Simulation summary

Formula & Space group & Case & Theory & Remark & Result \\
\hline
monoclinic HfO2 & - & B in an interstitial position (B_i), net spin moment: 0 μB for charge +3, 1 μB for charge +2, metastable defect configuration for charge +3 & DD-r2SCAN + one-dimensional multiphonon theory with HSE06 coupling & one charge is never the lowest (negative U); from an extrapolated curve; near or past the s-wave limit, so it only shows fast capture; such values missed their lab check badly, and real capture can be far faster & direct nonradiative multiphonon electron capture cross section at T = 300 K, initial charge state +3 2.5e-12 cm² \\
InGaZnO4 & #10 & oxygen–gallium divacancy (V_O–V_Ga), ordered-cation model, O site with local environment Ga×2, Zn×2, mean 1.99 Å, N↑ − N↓ equivalent to 1 μB at q = 0 and 0 μB at q = -1 & HISS + one-dimensional multiphonon theory with HSE06 coupling & such values missed their lab check badly, and real capture can be far faster & direct nonradiative multiphonon electron capture cross section at T = 300 K, initial charge state 0 9.4e-19 cm² \\